{"formula": "ordered Mg0.25Zn0.75O", "sg": "Pm", "case": "-1.5% uniaxial strain parallel to [001]", "xc": "DFT-PBEsol", "mean atomic volume [Å^3/atom]": 11.8}
{"formula": "Hf3Ga2", "sg": "P4/mbm", "xc": "DFT (r2SCAN)", "mean atomic volume [Å^3/atom]": 19.1}
{"formula": "BaBiSe2F", "sg": "P4/nmm", "case": "+0.5% uniaxial strain parallel to [110]", "xc": "DFT (r2SCAN)", "mean atomic volume [Å^3/atom]": 27.3}
{"formula": "Fe2InSi", "sg": "P4/mmm", "xc": "DFT-PBEsol", "mean atomic volume [Å^3/atom]": 12.6}
{"formula": "CoPdSn6", "sg": "R-3", "xc": "optPBE-vdW", "mean atomic volume [Å^3/atom]": 24.8}
{"formula": "ordered PbSn3Se3.5S0.5", "sg": "Cm", "xc": "r²SCAN+rVV10", "mean atomic volume [Å^3/atom]": 27.0}
{"formula": "Rh4InAl3", "sg": "P4/mmm", "case": "-2% biaxial strain in the (001) plane", "xc": "DFT-PBEsol", "mean atomic volume [Å^3/atom]": 13.8}
{"formula": "Mg3Al2SiO8", "sg": "Cm", "case": "+1% biaxial strain in the (010) plane", "xc": "DFT-PBEsol", "mean atomic volume [Å^3/atom]": 10.1}